HSE06 on r2SCAN geometries run on InGaZnO₄ in a low-density amorphous state at 5.53 g/cm³, O atom (bonded to 1 In, 1 Ga and 2 Zn; 2.69 Å from the defect) at an O vacancy (charge +2; the missing O was bonded to 1 In, 1 Ga and 1 Zn; nearest metals Ga at 1.8 Å, Zn at 1.8 Å, In at 2.2 Å, Zn at 2.8 Å and Zn at 3.3 Å) (remark: such values missed their lab check; a learned potential made the glass) finished: ¹⁷O C_Q = -3.23 MHz